Calculated properties

* CrW$_3$O$_{12}$ (#8), at 10 GPa: PBEsol (remark: doubtful) reciprocal of the direction-averaged inverse hole effective mass 1.583 m_e